Relaxed structures from a DFT study of these cases:
- a regular Si-Si bond with added S near the interface of Si4O5N2 on Si(001)
- a regular Si-Si bond near the interface of Si4O5N2 on Si(001)

They can include metastable forms and reference structures, such as a clean host or a free molecule. Learned potentials proposed many of the starting structures, and made any amorphous part.

A periodic cell (H6N22O54SSi154, charge -2), relaxed in r2SCAN:
237
Lattice="11.5491 0 0 0 11.5491 0 -0.5436 -0.5228 28.8671" pbc="T T T"
O 10.873 7.374 0.089
O 3.157 11.244 0.095
Si 10.344 11.03 0.173
O 0.37 11.476 0.237
Si 4.803 11.487 0.279
Si 4.992 2.275 0.416
S 8.767 0.856 0.539
Si 9.125 3.956 0.636
Si 2.18 3.539 0.703
Si 4.673 7.494 0.684
O 5.254 5.964 0.883
Si 9.448 7.508 0.984
Si 2.354 7.585 1.038
Si 1.813 11.368 1.052
O 5.663 8.372 1.63
Si 9.611 9.592 1.962
Si 9.378 2.174 2.13
Si 1.826 5.554 2.062
Si 9.33 5.645 2.248
Si 5.546 9.949 2.158
Si 1.851 1.835 2.26
Si 1.83 9.466 2.343
Si 5.476 5.265 2.398
Si 5.549 2.865 2.531
Si 7.614 9.887 3.335
Si 11.387 5.621 3.421
Si 11.358 1.89 3.451
Si 11.373 9.501 3.527
Si 7.528 2.149 3.583
Si 7.43 5.837 3.582
Si 3.675 2.058 3.709
Si 3.571 5.731 3.663
Si 3.727 9.743 3.657
Si 11.357 -0.054 4.816
Si 7.557 0.135 4.841
Si 11.35 7.566 4.842
Si 7.512 7.88 4.754
Si 11.346 3.786 4.888
Si 3.683 7.736 4.91
Si 3.706 0.092 4.984
Si 7.517 3.976 5.032
Si 3.573 3.903 5.113
Si 1.713 0.018 6.222
Si 9.461 0.021 6.217
Si 1.719 7.68 6.227
Si 5.634 7.722 6.216
Si 9.413 7.689 6.186
Si 5.654 0.011 6.256
Si 5.574 3.86 6.35
Si 9.462 3.866 6.317
Si 1.639 3.836 6.372
Si 1.703 1.877 7.649
Si 5.608 1.896 7.64
Si 9.455 1.902 7.627
Si 5.615 5.811 7.633
Si 9.447 5.808 7.632
Si 1.712 9.623 7.553
Si 5.603 9.624 7.592
Si 9.447 9.622 7.551
Si 1.709 5.798 7.655
Si 3.637 9.601 8.913
Si 7.532 9.601 8.941
Si 11.361 9.622 8.938
Si 3.659 1.851 8.961
Si 7.525 1.858 8.982
Si 11.356 1.865 9.012
Si 3.669 5.764 8.983
Si 7.526 5.752 8.997
Si 11.351 5.789 9.025
Si 3.644 -0.071 10.327
Si -0.171 3.801 10.331
Si 3.672 3.779 10.295
Si 7.512 3.783 10.306
Si -0.166 7.735 10.339
Si 3.644 7.71 10.32
Si 7.525 7.697 10.322
Si -0.183 -0.058 10.373
Si 7.513 -0.065 10.359
Si 9.431 3.72 11.64
Si 5.581 7.742 11.648
Si 1.757 -0.094 11.731
Si 5.553 -0.089 11.691
Si 9.44 -0.08 11.722
Si 1.766 3.733 11.673
Si 5.587 3.762 11.654
Si 1.743 7.651 11.713
Si 9.454 7.703 11.662
Si 9.476 5.693 12.856
Si 5.534 5.765 12.874
Si 5.553 1.826 13.035
Si 1.752 5.661 12.995
Si 1.746 1.825 13.096
Si 9.434 1.832 13.085
Si 1.802 9.541 13.125
Si 5.607 9.595 13.146
Si 9.438 9.567 13.115
Si 7.513 5.82 14.071
Si -0.222 5.487 14.268
Si 3.693 5.722 14.341
Si 7.467 1.767 14.405
Si -0.16 9.467 14.43
Si -0.193 1.752 14.466
Si 3.676 1.857 14.466
Si 7.546 9.662 14.549
Si 3.705 9.502 14.564
Si 7.308 3.896 15.306
Si -0.137 7.407 15.546
Si 7.506 7.584 15.622
Si -0.208 -0.197 15.835
Si 3.729 -0.063 15.838
Si -0.268 3.654 15.843
Si 3.614 3.844 15.769
Si 3.718 7.512 15.909
Si 7.618 0.009 16.071
Si 9.061 3.871 16.743
Si 5.62 4.459 16.838
Si 9.471 7.109 16.774
Si 1.667 6.887 16.932
Si 1.733 0.193 17.036
Si 5.761 6.804 16.962
H 1.706 1.687 17.109
Si 1.693 4.396 17.059
Si 5.58 -0.05 17.31
N 9.277 5.446 17.396
Si 9.656 -0.036 17.497
O 8.312 2.783 17.807
O 5.368 10.1 18.224
O 1.328 7.831 18.25
N 5.656 1.332 18.437
O 6.043 3.943 18.389
N 9.763 7.627 18.433
O 1.966 3.697 18.541
O 6.257 6.968 18.531
O 9.443 10.235 18.494
O 10.213 1.117 18.57
Si 6.911 2.588 18.622
Si 9.703 5.992 18.928
Si 1.833 -0.081 19.358
O 11.137 5.415 19.427
Si 9.364 8.921 19.433
Si 4.414 9.909 19.547
N 3.552 -0.132 19.615
O 3.393 8.64 19.565
Si 1.783 8.346 19.698
Si 4.54 1.292 19.776
Si 7.135 7.008 19.886
N 1.036 1.462 19.965
Si 1.918 3.008 20.005
N 7.787 8.614 20.039
Si 10.86 1.302 20.057
O 7.425 2.249 20.119
N 8.48 5.855 20.099
N 1.171 9.966 20.066
N 3.481 2.497 20.545
O 1.33 7.066 20.694
Si 0.438 5.645 20.794
O 10.349 8.999 20.777
O 5.38 9.655 20.821
O 7.537 -0.375 20.859
O 10.585 -0.031 20.92
H 6.155 6.759 20.944
O 10.156 2.467 20.951
O 1.334 4.256 20.962
Si 6.981 9.672 21.093
Si 7.038 1.127 21.246
Si -0.125 10.166 21.177
N 5.357 1.128 21.339
Si 8.996 5.541 21.696
H 2.879 0.488 22.049
Si 3.855 1.58 22.037
N 10.728 5.705 21.997
O 8.578 4.075 22.243
Si 9.239 2.603 22.305
O 7.986 1.578 22.479
O 8.108 6.606 22.529
O 7.241 9.158 22.623
O 0.507 10.34 22.665
O 5.619 7.229 23.323
Si 7.194 7.681 23.291
O 3.89 2.024 23.605
O 10.148 2.378 23.621
Si 10.948 5.97 23.681
H 1.192 4.464 23.771
O 10.897 7.573 23.914
Si 1.004 10.817 24.151
O 2.525 -0.172 24.305
N 0.808 5.229 24.309
O 3.182 7.897 24.273
H 7.015 4.26 24.354
O 9.621 5.434 24.468
Si 4.669 7.337 24.631
O 0.108 0.516 24.661
Si 3.587 0.945 24.829
N 7.804 7.602 24.89
Si 10.487 1.577 24.988
O 9.767 9.772 24.955
Si 10.893 8.627 25.14
N 0.869 9.374 25.058
O 4.95 0.16 25.203
N 7.08 4.811 25.199
Si 8.344 5.959 25.322
O 4.569 5.874 25.362
Si 2.157 8.348 25.476
O 9.241 0.736 25.59
N 5.339 8.473 25.723
N 7.297 10.386 25.89
Si 1.265 5.396 25.967
Si 7.007 8.682 25.974
Si 8.965 10.745 25.997
O 3.049 1.806 26.087
O 10.93 2.676 26.075
O 1.719 6.937 26.146
Si 5.697 5.017 26.195
Si 5.965 -0.193 26.442
O 2.392 4.324 26.428
O 10.77 7.825 26.534
O 2.931 9.21 26.581
N 5.039 3.561 26.808
O 6.572 1.233 26.943
Si 3.356 3.145 26.994
N -0.095 5.186 27.009
N 8.799 6.075 26.951
Si 4.433 8.947 27.089
Si 11.003 3.571 27.424
Si 10.39 6.485 27.373
O 9.567 10.301 27.44
O 6.245 5.903 27.452
O 7.335 8.283 27.515
N 5.059 10.451 27.657
Si 6.023 2.506 27.823
Si 7.562 6.719 27.961
O 4.34 7.702 28.113
O 9.657 3.554 28.288
O 0.556 2.885 28.36
H 1.288 7.28 28.539
O 7.185 3.317 28.627
N 3.106 2.745 28.67

A periodic cell (H6N22O54SSi154, charge -2), relaxed in r2SCAN:
237
Lattice="11.5491 0 0 0 11.5491 0 -0.5436 -0.5228 28.8671" pbc="T T T"
O 0.638 11.096 0.023
O 10.943 7.34 0.138
O 3.382 11.231 0.302
Si 10.586 11.353 0.316
Si 9.39 3.896 0.455
O 5.14 6.022 0.578
Si 4.582 7.541 0.648
Si 2.146 3.567 0.666
Si 5.009 11.251 0.664
Si 5.129 3.251 0.841
Si 9.507 7.491 1.007
Si 2.286 7.578 1.025
Si 1.922 11.256 1.059
Si 10.058 1.816 1.446
S 8.021 1.16 1.588
O 5.595 8.073 1.806
Si 9.603 9.647 1.936
Si 5.455 5.218 2.021
Si 1.781 5.52 2.034
Si 5.188 1.468 2.24
Si 1.734 1.764 2.163
Si 9.393 5.516 2.189
Si 5.593 9.652 2.302
Si 1.843 9.399 2.408
Si 11.317 1.801 3.421
Si 7.386 5.596 3.376
Si 11.387 5.553 3.425
Si 7.66 9.643 3.401
Si 7.146 1.677 3.491
Si 3.637 5.548 3.506
Si 11.347 9.436 3.517
Si 3.452 1.704 3.693
Si 3.721 9.547 3.742
Si 7.495 7.593 4.702
Si 7.433 3.68 4.76
Si 11.331 3.682 4.838
Si 11.333 7.48 4.825
Si 11.318 11.404 4.812
Si 3.618 3.681 4.928
Si 3.681 7.498 4.887
Si 7.49 11.405 4.92
Si 3.579 11.407 5.084
Si 9.388 7.512 6.15
Si 5.573 3.656 6.229
Si 9.373 3.676 6.16
Si 1.712 7.519 6.2
Si 5.626 7.529 6.19
Si 9.431 11.42 6.221
Si 1.678 3.675 6.255
Si 1.614 11.39 6.293
Si 5.574 11.372 6.294
Si 9.387 5.605 7.544
Si 9.403 9.453 7.526
Si 5.582 1.749 7.611
Si 1.687 1.762 7.619
Si 9.419 1.778 7.58
Si 1.693 5.616 7.59
Si 5.598 5.604 7.566
Si 1.663 9.437 7.571
Si 5.561 9.427 7.598
Si 3.637 1.738 8.939
Si 3.65 5.617 8.93
Si 11.313 5.616 8.944
Si 3.598 9.456 8.914
Si 7.499 9.469 8.931
Si 11.309 9.461 8.931
Si 7.5 1.744 8.955
Si 11.328 1.763 8.969
Si 7.495 5.608 8.953
Si 3.623 -0.186 10.302
Si 7.486 -0.178 10.334
Si 11.334 -0.174 10.329
Si 3.646 3.663 10.277
Si 7.487 3.665 10.287
Si 11.345 3.68 10.31
Si 3.613 7.561 10.291
Si 7.494 7.559 10.294
Si 11.332 7.566 10.298
Si 9.403 3.628 11.627
Si 5.564 3.673 11.636
Si 5.55 7.639 11.622
Si 9.422 7.589 11.644
Si 1.725 -0.183 11.698
Si 5.53 -0.174 11.674
Si 9.418 -0.167 11.696
Si 1.736 3.646 11.653
Si 1.704 7.54 11.677
Si 9.447 5.597 12.856
Si 5.509 5.678 12.863
Si 5.53 1.747 13.024
Si 1.72 5.573 12.984
Si 1.717 1.742 13.074
Si 9.409 1.747 13.07
Si 1.771 9.45 13.086
Si 5.582 9.51 13.122
Si 9.41 9.481 13.088
Si 7.485 5.76 14.064
Si -0.248 5.425 14.268
Si 3.666 5.664 14.325
Si 7.446 1.719 14.396
Si -0.183 9.408 14.405
Si -0.215 1.701 14.455
Si 3.65 1.805 14.45
Si 3.677 9.449 14.54
Si 7.521 9.612 14.534
Si 7.295 3.848 15.31
Si -0.155 7.356 15.536
Si 7.493 7.536 15.607
Si -0.213 -0.25 15.815
Si 3.715 -0.108 15.826
Si 3.587 3.797 15.761
Si -0.289 3.605 15.852
Si 3.703 7.467 15.886
Si 7.599 -0.028 16.062
Si 9.045 3.853 16.758
Si 5.593 4.439 16.819
Si 9.457 7.085 16.776
Si 1.656 6.869 16.928
Si 1.723 0.173 17.025
Si 5.748 6.784 16.961
H 1.69 1.67 17.064
Si 1.676 4.374 17.065
Si 5.565 -0.051 17.315
N 9.259 5.426 17.423
Si 9.659 -0.046 17.475
O 8.289 2.763 17.813
O 1.344 7.843 18.235
O 5.349 10.107 18.234
N 5.639 1.332 18.45
O 6.012 3.946 18.375
N 9.755 7.631 18.427
O 10.227 1.112 18.538
O 6.25 6.971 18.529
O 9.458 10.24 18.486
Si 6.881 2.598 18.621
O 1.965 3.713 18.56
Si 9.682 6.002 18.948
Si 1.828 -0.057 19.354
Si 9.371 8.933 19.429
O 11.114 5.432 19.462
N 3.541 -0.11 19.639
O 3.394 8.662 19.584
Si 4.409 9.934 19.567
Si 1.783 8.371 19.686
Si 4.527 1.31 19.803
Si 7.119 7.056 19.892
Si 10.853 1.323 20.032
N 1.032 1.486 19.961
Si 1.911 3.035 20.03
N 7.782 8.66 20.024
N 1.163 9.987 20.05
O 7.379 2.325 20.132
N 8.469 5.92 20.132
N 3.475 2.526 20.578
O 1.338 7.096 20.684
O 7.541 -0.303 20.814
Si 0.431 5.693 20.812
O 10.351 9.03 20.78
O 5.393 9.698 20.832
O 10.589 0.004 20.925
O 10.125 2.511 20.876
O 1.315 4.291 20.983
H 6.14 6.83 20.957
Si 6.999 9.742 21.073
Si 7.032 1.182 21.247
Si -0.117 10.2 21.178
N 5.352 1.149 21.363
Si 9.002 5.645 21.732
N 10.737 5.855 22.026
H 2.872 0.55 22.105
Si 3.868 1.623 22.082
Si 9.241 2.678 22.248
O 8.602 4.158 22.232
O 7.995 1.647 22.464
O 8.103 6.701 22.57
O 7.31 9.28 22.61
O 0.554 10.387 22.657
Si 7.234 7.827 23.324
O 5.651 7.426 23.381
O 10.195 2.47 23.526
O 3.959 2.066 23.651
H 1.294 4.759 23.706
Si 10.97 6.163 23.706
O 10.831 7.754 24.029
Si 1.037 10.913 24.139
N 0.889 5.487 24.28
O 3.256 8.115 24.331
O 2.547 -0.056 24.364
H 7.084 4.39 24.373
O 9.659 5.555 24.466
O 0.098 0.592 24.588
Si 4.728 7.53 24.708
Si 3.606 1.055 24.922
Si 10.532 1.707 24.904
N 7.844 7.773 24.921
N 0.903 9.509 25.099
N 7.122 4.973 25.197
Si 8.395 6.115 25.325
Si 10.926 8.783 25.284
O 9.805 9.945 25.267
O 4.936 0.28 25.419
O 4.621 6.051 25.406
Si 2.226 8.544 25.534
O 9.254 0.957 25.564
N 5.394 8.649 25.83
O -0.462 2.83 25.911
Si 1.383 5.592 25.935
Si 7.074 8.86 26.037
N 7.306 10.581 25.995
O 3.05 1.97 26.133
Si 8.949 11.023 26.147
Si 5.751 5.163 26.21
O 1.844 7.116 26.199
O 2.486 4.487 26.369
O 2.987 9.433 26.634
Si 5.967 -0.058 26.653
O 10.884 7.978 26.68
N 5.102 3.697 26.837
N 8.887 6.227 26.936
Si 3.404 3.31 27.023
N 0.03 5.327 26.954
Si 4.47 9.14 27.186
O 6.521 1.337 27.252
Si -0.391 3.693 27.273
O 6.321 6.064 27.444
Si 10.48 6.572 27.402
O 7.46 8.425 27.556
O 9.379 10.918 27.701
N 5.145 10.568 27.89
Si 6.068 2.735 27.974
Si 7.653 6.843 27.964
O 9.783 3.77 28.065
O 0.623 2.897 28.232
O 4.359 7.91 28.212
O 7.407 3.436 28.541
H 1.231 7.325 28.537
N 3.136 3 28.718

A periodic cell (H6N22O54SSi154), relaxed in HSE06:
237
Lattice="11.5491 0 0 0 11.5491 0 -0.5436 -0.5228 28.8671" pbc="T T T"
O 10.877 7.321 0.086
O 3.142 11.223 0.122
Si 10.321 11.017 0.203
O 0.334 11.485 0.307
Si 4.788 11.463 0.273
Si 4.975 2.253 0.411
Si 9.131 3.914 0.62
S 8.68 0.747 0.68
Si 2.18 3.522 0.695
Si 4.676 7.474 0.711
O 5.253 5.945 0.92
Si 9.451 7.459 0.963
Si 2.353 7.562 1.057
Si 1.8 11.355 1.07
O 5.643 8.341 1.684
Si 9.612 9.537 1.96
Si 9.384 2.149 2.135
Si 1.839 5.529 2.082
Si 9.332 5.606 2.247
Si 5.537 9.931 2.159
Si 1.858 1.827 2.271
Si 5.479 5.245 2.423
Si 1.828 9.447 2.354
Si 5.541 2.84 2.535
Si 7.616 9.862 3.321
Si 11.392 5.598 3.428
Si 11.364 1.882 3.46
Si 11.37 9.477 3.531
Si 7.532 2.157 3.59
Si 7.442 5.812 3.594
Si 3.674 2.048 3.73
Si 3.575 5.712 3.683
Si 3.725 9.731 3.667
Si 11.356 -0.068 4.806
Si 7.555 0.122 4.817
Si 11.355 7.545 4.84
Si 7.509 7.859 4.751
Si 11.351 3.771 4.898
Si 3.688 7.723 4.914
Si 3.7 0.076 4.99
Si 7.514 3.964 5.048
Si 3.573 3.889 5.13
Si 1.706 0.009 6.217
Si 5.658 -0.001 6.244
Si 9.457 0.015 6.202
Si 1.724 7.666 6.225
Si 5.635 7.707 6.22
Si 9.413 7.675 6.177
Si 9.466 3.853 6.321
Si 1.638 3.828 6.382
Si 5.573 3.849 6.361
Si 1.706 9.615 7.546
Si 9.442 9.612 7.542
Si 1.699 1.863 7.649
Si 5.611 1.878 7.638
Si 9.458 1.886 7.626
Si 5.606 5.802 7.641
Si 9.438 5.798 7.629
Si 5.604 9.614 7.59
Si 1.706 5.789 7.663
Si 3.632 9.599 8.898
Si 7.531 9.591 8.935
Si 11.357 9.621 8.927
Si 3.66 1.841 8.951
Si 7.526 1.847 8.977
Si 11.358 1.856 9.012
Si 7.521 5.744 8.993
Si 3.663 5.76 8.986
Si 11.343 5.791 9.019
Si 3.641 -0.078 10.314
Si -0.181 3.797 10.317
Si 3.668 3.769 10.283
Si 7.509 3.775 10.295
Si -0.182 7.736 10.329
Si 3.633 7.714 10.303
Si 7.519 7.689 10.314
Si -0.184 -0.068 10.368
Si 7.513 -0.073 10.351
Si 9.425 3.721 11.63
Si 5.585 3.755 11.643
Si 5.568 7.745 11.634
Si 1.757 -0.097 11.724
Si 5.55 -0.093 11.682
Si 9.438 -0.083 11.716
Si 1.759 3.737 11.659
Si 1.732 7.661 11.703
Si 9.445 7.705 11.66
Si 9.469 5.691 12.845
Si 5.522 5.765 12.851
Si 5.55 1.822 13.026
Si 1.744 5.664 12.978
Si 1.735 1.828 13.078
Si 9.428 1.834 13.07
Si 1.791 9.542 13.123
Si 5.599 9.591 13.135
Si 9.428 9.568 13.109
Si 7.499 5.826 14.041
Si -0.23 5.491 14.248
Si 3.687 5.722 14.315
Si -0.199 1.755 14.446
Si 7.464 1.766 14.387
Si 3.665 1.858 14.446
Si -0.171 9.474 14.42
Si 3.701 9.501 14.549
Si 7.536 9.671 14.534
Si 7.306 3.901 15.276
Si -0.142 7.407 15.53
Si 7.506 7.585 15.594
Si 3.605 3.849 15.742
Si -0.214 -0.189 15.82
Si 3.713 -0.061 15.818
Si -0.281 3.656 15.821
Si 3.725 7.504 15.885
Si 7.602 0.019 16.059
Si 9.049 3.879 16.726
Si 5.614 4.46 16.808
Si 9.465 7.103 16.762
Si 5.767 6.809 16.949
Si 1.67 6.889 16.914
Si 1.725 0.207 17.019
H 1.709 1.705 17.04
Si 1.688 4.389 17.045
Si 5.559 -0.037 17.299
N 9.279 5.446 17.38
Si 9.648 -0.03 17.489
O 8.29 2.774 17.753
O 1.349 7.827 18.226
O 5.35 10.109 18.189
O 6.036 3.94 18.345
N 5.635 1.345 18.404
N 9.744 7.633 18.403
O 9.424 10.228 18.45
O 1.963 3.693 18.514
O 6.275 6.965 18.503
O 10.207 1.115 18.553
Si 6.899 2.584 18.593
Si 9.698 6.002 18.918
Si 1.831 -0.072 19.346
O 11.136 5.438 19.409
Si 9.356 8.928 19.412
O 3.397 8.649 19.535
Si 4.41 9.921 19.526
N 3.549 -0.121 19.581
Si 1.793 8.35 19.679
Si 4.53 1.303 19.757
N 1.033 1.467 19.934
Si 7.139 7.017 19.875
Si 10.86 1.298 20.045
Si 1.914 3.014 19.988
N 7.784 8.623 20.023
N 1.179 9.969 20.037
O 7.422 2.236 20.076
N 8.481 5.866 20.086
N 3.471 2.499 20.527
O 1.334 7.074 20.666
O 10.358 9.002 20.733
Si 0.437 5.66 20.778
O 5.38 9.667 20.79
O 7.531 -0.375 20.861
O 10.6 -0.042 20.893
O 10.157 2.449 20.945
O 1.329 4.268 20.928
H 6.143 6.769 20.919
Si 6.974 9.674 21.086
Si 7.033 1.131 21.222
Si -0.115 10.159 21.157
N 5.352 1.141 21.305
Si 9 5.548 21.686
H 2.882 0.482 22.023
Si 3.853 1.578 22.02
N 10.732 5.724 21.983
O 8.598 4.076 22.216
Si 9.239 2.599 22.297
O 7.97 1.595 22.453
O 8.094 6.601 22.51
O 7.219 9.142 22.607
O 0.511 10.317 22.645
O 5.608 7.213 23.32
Si 7.179 7.668 23.279
O 3.902 2.002 23.59
O 10.131 2.359 23.619
H 1.222 4.485 23.736
Si 10.946 5.963 23.675
O 10.892 7.557 23.94
Si 1.003 10.797 24.134
O 2.516 -0.174 24.286
N 0.798 5.207 24.299
O 3.184 7.87 24.282
H 7.016 4.234 24.357
O 9.612 5.422 24.442
O 0.091 0.484 24.637
Si 4.669 7.31 24.635
Si 3.587 0.93 24.814
N 7.79 7.584 24.878
Si 10.48 1.549 24.976
O 9.765 9.745 25.002
N 0.878 9.357 25.05
O 4.94 0.14 25.21
N 7.085 4.789 25.197
Si 10.902 8.611 25.16
Si 8.342 5.946 25.301
O 4.581 5.85 25.366
Si 2.156 8.32 25.477
O 9.232 0.716 25.583
N 5.334 8.443 25.736
N 7.288 10.362 25.899
Si 1.262 5.37 25.951
Si 7.003 8.659 25.971
Si 8.953 10.735 26.011
O 3.058 1.796 26.073
O 10.937 2.629 26.079
O 1.711 6.909 26.142
Si 5.707 4.993 26.195
Si 5.951 -0.221 26.444
O 2.391 4.306 26.427
O 10.79 7.818 26.562
O 2.923 9.159 26.603
N 5.046 3.539 26.818
N 8.807 6.064 26.929
O 6.563 1.192 26.969
Si 3.359 3.129 26.982
N -0.1 5.156 26.991
Si 4.428 8.913 27.1
Si 10.996 3.545 27.408
Si 10.397 6.461 27.361
O 6.255 5.867 27.461
O 7.339 8.256 27.51
O 9.54 10.34 27.477
N 5.042 10.425 27.663
Si 6.016 2.474 27.826
Si 7.571 6.694 27.937
O 4.356 7.691 28.155
O 9.643 3.531 28.268
O 0.527 2.883 28.39
H 1.287 7.226 28.557
N 3.097 2.725 28.664
O 7.175 3.259 28.661

A periodic cell (H6N22O54SSi154, charge -1, net moment 1 μB), relaxed in HSE06:
237
Lattice="11.5491 0 0 0 11.5491 0 -0.5436 -0.5228 28.8671" pbc="T T T"
O 10.886 7.268 0.137
O 3.177 11.186 0.138
O 0.379 11.368 0.26
Si 4.82 11.455 0.307
Si 4.98 2.243 0.417
Si 10.253 11.326 0.385
Si 9.142 3.779 0.562
Si 2.171 3.493 0.699
Si 4.68 7.46 0.72
S 7.919 0.472 0.904
O 5.261 5.931 0.923
Si 9.454 7.446 1
Si 2.359 7.539 1.077
Si 1.812 11.309 1.053
O 5.652 8.327 1.686
Si 9.319 1.817 1.854
Si 9.583 9.596 1.962
Si 1.84 5.5 2.089
Si 9.337 5.51 2.224
Si 5.551 9.914 2.173
Si 1.832 1.784 2.26
Si 5.49 5.225 2.427
Si 1.832 9.425 2.372
Si 5.562 2.823 2.541
Si 7.617 9.853 3.336
Si 11.288 1.828 3.382
Si 11.386 5.563 3.425
Si 7.598 2.153 3.524
Si 11.355 9.456 3.524
Si 7.461 5.783 3.595
Si 3.667 2.032 3.704
Si 3.583 5.691 3.684
Si 3.731 9.705 3.676
Si 11.357 -0.081 4.786
Si 7.561 0.138 4.798
Si 11.354 7.519 4.829
Si 7.519 7.838 4.751
Si 11.336 3.711 4.862
Si 3.693 7.699 4.92
Si 3.703 0.065 4.98
Si 7.524 3.924 5.031
Si 3.575 3.861 5.122
Si 1.705 -0.004 6.2
Si 5.668 -0.009 6.228
Si 9.459 -0.001 6.187
Si 1.722 7.644 6.218
Si 5.646 7.678 6.217
Si 9.419 7.651 6.176
Si 5.581 3.825 6.346
Si 9.471 3.835 6.309
Si 1.626 3.801 6.356
Si 1.709 9.601 7.532
Si 9.447 9.599 7.53
Si 1.702 1.846 7.637
Si 5.614 1.861 7.631
Si 9.463 1.869 7.615
Si 1.705 5.762 7.647
Si 5.609 5.775 7.634
Si 9.447 5.776 7.624
Si 5.611 9.6 7.571
Si 3.662 1.829 8.942
Si 3.639 9.586 8.882
Si 7.535 9.579 8.923
Si 11.362 9.609 8.917
Si 7.532 1.834 8.968
Si 11.362 1.844 9.003
Si 3.664 5.74 8.973
Si 7.526 5.727 8.985
Si 11.35 5.775 9.014
Si 3.646 -0.091 10.303
Si 7.518 -0.085 10.342
Si -0.175 3.784 10.311
Si 3.672 3.755 10.277
Si 7.516 3.761 10.289
Si -0.175 7.724 10.32
Si 3.637 7.701 10.288
Si 7.523 7.676 10.303
Si -0.178 -0.08 10.36
Si 5.589 3.747 11.636
Si 9.432 3.712 11.625
Si 5.571 7.735 11.623
Si 1.763 -0.106 11.716
Si 5.555 -0.101 11.673
Si 9.444 -0.091 11.708
Si 1.765 3.727 11.654
Si 1.739 7.654 11.693
Si 9.45 7.697 11.65
Si 9.476 5.685 12.838
Si 5.527 5.758 12.843
Si 5.555 1.816 13.02
Si 1.75 5.658 12.971
Si 1.742 1.82 13.073
Si 9.435 1.827 13.064
Si 1.798 9.534 13.115
Si 5.604 9.584 13.126
Si 9.434 9.561 13.101
Si 7.506 5.823 14.033
Si -0.222 5.489 14.244
Si 3.693 5.719 14.31
Si -0.192 1.752 14.441
Si 7.47 1.767 14.381
Si 3.671 1.856 14.441
Si -0.164 9.469 14.412
Si 3.708 9.499 14.544
Si 7.541 9.668 14.527
Si 7.317 3.902 15.273
Si -0.135 7.406 15.527
Si 7.514 7.582 15.587
Si 3.612 3.848 15.74
Si -0.205 -0.193 15.813
Si 3.721 -0.062 15.815
Si -0.272 3.656 15.818
Si 3.732 7.504 15.879
Si 7.607 0.021 16.052
Si 9.06 3.884 16.725
Si 5.622 4.464 16.802
Si 9.472 7.104 16.758
Si 5.775 6.813 16.945
Si 1.678 6.893 16.913
Si 1.732 0.21 17.015
H 1.715 1.708 17.033
Si 1.696 4.393 17.045
Si 5.565 -0.029 17.296
N 9.292 5.449 17.386
Si 9.655 -0.026 17.476
O 8.298 2.777 17.751
O 1.361 7.831 18.227
O 5.359 10.12 18.191
O 6.044 3.949 18.341
N 5.64 1.355 18.401
N 9.748 7.644 18.398
O 9.425 10.239 18.445
O 10.222 1.117 18.537
O 1.969 3.708 18.52
O 6.284 6.974 18.499
Si 6.905 2.592 18.588
Si 9.704 6.016 18.922
Si 1.839 -0.059 19.343
O 11.138 5.459 19.429
Si 9.357 8.939 19.406
O 3.406 8.663 19.536
Si 4.418 9.936 19.527
N 3.556 -0.107 19.579
Si 1.802 8.363 19.678
Si 4.537 1.318 19.758
N 1.041 1.479 19.93
Si 7.142 7.032 19.875
Si 10.868 1.308 20.031
Si 1.918 3.03 19.995
N 7.785 8.639 20.02
N 1.185 9.981 20.034
O 7.428 2.247 20.071
N 8.488 5.89 20.09
N 3.476 2.512 20.532
O 1.347 7.092 20.672
O 10.362 9.015 20.724
Si 0.441 5.684 20.798
O 5.386 9.685 20.792
O 7.54 -0.359 20.863
O 10.61 -0.027 20.888
O 10.16 2.468 20.913
O 1.326 4.282 20.935
H 6.141 6.785 20.915
Si 6.981 9.69 21.09
Si 7.044 1.148 21.223
Si -0.111 10.169 21.154
N 5.362 1.157 21.303
Si 9.009 5.583 21.694
H 2.896 0.484 22.016
Si 3.862 1.585 22.025
N 10.738 5.785 22.003
O 8.614 4.099 22.192
Si 9.257 2.626 22.275
O 7.989 1.621 22.443
O 8.089 6.629 22.503
O 7.228 9.162 22.609
O 0.507 10.308 22.644
O 5.615 7.237 23.329
Si 7.184 7.691 23.294
O 3.906 2.003 23.592
O 10.176 2.397 23.576
Si 10.932 6.009 23.707
H 1.128 4.459 23.763
O 10.841 7.589 24.047
Si 0.992 10.8 24.137
O 2.5 -0.156 24.273
N 0.797 5.248 24.298
O 3.199 7.89 24.286
H 7.033 4.239 24.385
O 9.591 5.423 24.427
O 0.066 0.481 24.614
Si 4.683 7.328 24.652
Si 3.578 0.933 24.82
Si 10.479 1.577 24.942
N 7.803 7.607 24.883
N 0.883 9.369 25.064
O 4.916 0.123 25.214
N 7.088 4.812 25.213
O 9.781 9.791 25.227
Si 8.347 5.967 25.316
Si 10.905 8.644 25.277
O 4.587 5.866 25.377
O 9.186 0.788 25.495
Si 2.167 8.332 25.48
N 5.352 8.453 25.754
N 7.282 10.391 25.907
O 10.974 2.643 26.042
Si 1.268 5.384 25.956
Si 7.024 8.689 25.984
O 3.051 1.808 26.068
O 1.718 6.92 26.136
Si 8.916 10.862 26.111
Si 5.71 5.008 26.214
O 2.389 4.31 26.418
Si 5.933 -0.219 26.456
O 2.934 9.164 26.605
O 10.84 7.853 26.678
N 5.037 3.555 26.823
O 6.549 1.211 26.926
N 8.831 6.096 26.933
Si 3.355 3.135 26.992
N -0.092 5.162 26.992
Si 4.435 8.915 27.117
Si 11.006 3.544 27.388
Si 10.417 6.463 27.408
O 6.273 5.892 27.466
O 7.376 8.278 27.515
O 9.405 10.78 27.641
N 5.041 10.424 27.672
Si 6.002 2.465 27.822
Si 7.591 6.714 27.952
O 9.628 3.518 28.197
O 4.351 7.683 28.16
O 0.52 2.88 28.384
O 7.176 3.261 28.611
H 1.295 7.206 28.575
N 3.09 2.716 28.666
